With DD-r2SCAN + one-dimensional multiphonon theory with HSE06 coupling, we obtain for N on O's site in monoclinic HfO2 (space group P21/c) (on the O site with 3 Hf neighbours at a mean 2.08 Å, net spin 1 μB at charge +2 and 0 μB at charge +1, in a metastable form at charge +1) (remark: it has rearranged away from the named sites; one charge is never the lowest (negative U); the host also self-traps holes; from an extrapolated curve; other routes probably dominate; depends on where the coupling is taken; such values missed their lab check badly, and real capture can be far faster) a σ_p (direct multiphonon, 300 K, q = +1) of 5.9e-20 cm².